Calculated properties

## Nb2CP MAX phase
r2SCAN results
mass density: 6.96 g/cm³
E_coh per atom: 6.85 eV atom⁻¹
total DOS at the Fermi energy: 0.33 per eV per atom
measured: density = 7.09 g/cm³ (theoretical density from lattice parameters)

## P3O5F3 in Cm
r2SCAN+D4 results
mass density: 2.25 g/cm³
energy above the convex hull of competing phases: 54 meV atom⁻¹

## Si2H(OH) in Cm, no. 8
PBE results
mass density: 1.43 g/cm³
energy above the convex hull of competing phases: 273 meV atom⁻¹
E_coh per atom: 3.92 eV atom⁻¹
measured: Si2H(OH) (phase not stated): density = 1.32 g/cm³ (293 K)

## rubidium monoxide in P63/mmc, no. 194
r2SCAN results
mass density: 4.35 g/cm³
energy above the convex hull of competing phases: 122 meV atom⁻¹
E_coh per atom: 2.38 eV atom⁻¹
measured: Rb2O (Fm-3m): cohesive energy = 2.57 eV per atom; Rb2O (cubic, Fm-3m): density = 4 g/cm³ (298 K)

## Pd3Se5Cl in P31m, no. 157
r2SCAN+rVV10 results
mass density: 6.84 g/cm³
energy above the convex hull of competing phases: 41 meV atom⁻¹
E_coh per atom: 3.49 eV atom⁻¹
total DOS at the Fermi energy: 0.45 per eV per atom

## thallium vanadium chloride (TlVCl3) in Pnma, no. 62
r2SCAN+rVV10 results
mass density: 4.99 g/cm³
energy above the convex hull of competing phases: -27 meV atom⁻¹
E_coh per atom: 3.82 eV atom⁻¹

## intermetallic NaInSn in R-3, no. 148
r2SCAN results
mass density: 4.62 g/cm³
energy above the convex hull of competing phases: 119 meV atom⁻¹
E_coh per atom: 2.35 eV atom⁻¹
total DOS at the Fermi energy: 0.29 per eV per atom

## nickel manganese oxide (Ni2Mn5O12) in P-1, no. 2
PBE results
mass density: 5.07 g/cm³
E_coh per atom: 4.98 eV atom⁻¹

## Co2Be3Si in C2
r2SCAN results
mass density: 5.34 g/cm³
energy above the convex hull of competing phases: 14 meV atom⁻¹
E_coh per atom: 4.57 eV atom⁻¹
total DOS at the Fermi energy: 0.09 per eV per atom

## N2S5O5 in P1, no. 1, non-spin-polarized
r2SCAN+D4 results
mass density: 2.06 g/cm³

## CaCu5-type YCu5 in P6/mmm
r2SCAN results
mass density: 7.74 g/cm³
energy above the convex hull of competing phases: -34 meV atom⁻¹
E_coh per atom: 4.13 eV atom⁻¹
total DOS at the Fermi energy: 0.47 per eV per atom

## rubidium strontium calcium chloride (RbSrCaCl5) in Ima2, no. 46
r2SCAN+rVV10 results
mass density: 3.04 g/cm³
energy above the convex hull of competing phases: 38 meV atom⁻¹
E_coh per atom: 4.16 eV atom⁻¹

## CsNbO3 in Pbcm
r2SCAN results
mass density: 4.33 g/cm³
energy above the convex hull of competing phases: 108 meV atom⁻¹
E_coh per atom: 5.75 eV atom⁻¹

## palladium sulfide in P42/mmc, no. 131
r2SCAN results
mass density: 6.10 g/cm³
energy above the convex hull of competing phases: 8 meV atom⁻¹
E_coh per atom: 3.99 eV atom⁻¹
measured: PdS (P42/m): cohesive energy = 3.8 eV per atom; PdS (tetragonal, P42/m): density = 6.7 g/cm³ (298 K)

## Ce2Rh3Si in R-3m
r2SCAN results
mass density: 9.76 g/cm³
energy above the convex hull of competing phases: 0 meV atom⁻¹
E_coh per atom: 5.80 eV atom⁻¹
total DOS at the Fermi energy: 0.78 per eV per atom

## intermetallic Os2VAl in Fm-3m, no. 225
r2SCAN results
mass density: 14.12 g/cm³
energy above the convex hull of competing phases: -96 meV atom⁻¹
E_coh per atom: 6.70 eV atom⁻¹
total DOS at the Fermi energy: 0.16 per eV per atom